DFT results

vdW-DF3-opt1 gives the Cu2MoTi3 (110) surface (P4/mmm) (8.9 Å film) a work function φ of 4.5 eV.

r²SCAN+D3(BJ) gives the As2BaIr (001) surface (Cmcm) (6.8 Å film) a work function φ of 3.3 eV.

DFT-r2SCAN predicts that the P2Pt5 (001) surface (C2/c) (7.3 Å film) has a work function φ of 5.2 eV.

DFT-r2SCAN gives the (10-10) surface of hcp Ba (P63/mmc) (3.8 Å film) a work function φ of 2.3 eV. As measured, Ba (Im-3m) has a work function of 2.48 eV (polycrystal, photoelectric).

DFT-PBEsol gives a (100) surface slab of AuFe2Rh (about 8 Å thick ({110} on the underlying tetragonal axes), with Ag for the outermost Au) a work function φ of 4.6 eV.

HSEsol predicts that the CaHg2 (11-20) surface (P6/mmm) (7.3 Å film) has a work function φ of 3.8 eV.

DFT (LDA) predicts that the CoHfSi (100) surface (P4/nmm) (5.5 Å film) has a work function φ of 4.1 eV.

DFT-HSE06 predicts that the Ir5Ru (100) surface (Cmmm) (5.7 Å film) has a work function φ of 5.3 eV.